First-principles data

We ran r²SCAN+rVV10 on NaYbP2S6 (P-1) and found that its Yb spin magnetic moment ms is 0.69 μ_B.